Simulation summary

MnTe in Cmcm, no. 63, +2.4% uniaxial strain along [010] / rev-vdW-DF2 / total magnetic moment per atom 0.00 μ_B/atom
LiAuSb in F-43m, +1.5% uniaxial strain along [110] / DFT-PBE / mean atomic volume 22.2 Å^3/atom